Computed values

When a neutral O vacancy (next to 4 Mg and 2 Ni) in Mg6CrNiO8 (P4/mmm) (32-atom cell, from the pure elements) is calculated with DFT (PBEsol), the defect formation energy is 4.81 eV.

When a neutral Ti interstitial in Ti4N3 (Cmmm) (28-atom cell, N-rich) is calculated with r2SCAN meta-GGA (remark: doubtful), the defect formation energy is 10.35 eV.

We ran r2SCAN meta-GGA on a neutral V-on-Si antisite (next to 8 Mo and 2 Si) in TaVMo8Si6 (C2) (32-atom cell, from the pure elements) and found that its defect formation energy is 1.66 eV.

When a V_{Ti}^{0} center in Ti2NbMn3 (P4/mmm) (24-atom cell, μi = μi(pure element)) is calculated with r2SCAN+rVV10 (remark: doubtful), the defect formation energy is 3.67 eV.

When a V_{Nb}^{0} center (site 3 of 5) in ordered Ta0.125Nb0.875P (Amm2) (32-atom cell, μi = μi(pure element)) is calculated with HSE06 hybrid DFT (remark: doubtful: it includes the strain energy of another functional's geometry), the defect formation energy is 5.19 eV.

We ran r2SCAN meta-GGA on a V_{Pd}^{0} center (4-fold site) in SrPd2GaSi (P4/nmm) (40-atom cell, μi = μi(pure element)) and found that its defect formation energy is 2.05 eV.

When a neutral Ga vacancy (4-fold site) in SrRu2IrGa4 (R-3m) (32-atom cell, from the pure elements) is calculated with PET-OMat-S (machine-learned potential), the defect formation energy is 1.97 eV.

We ran r2SCAN+rVV10 on a neutral F vacancy in BaBe2ZnB2O6F2 (P-3) (42-atom cell, from the pure elements) and found that its defect formation energy is 6.99 eV.